Simulation summary

Calculations on In<sub>3</sub>Ga<sub>3</sub>AsP<sub>5</sub> (Cm) with PBE+D3(BJ) (remark: doubtful: it includes the strain energy of another functional's geometry) yield an energy of mixing from InGaAs2 and InGaP2 in the R3m structure of 11.16 meV/atom.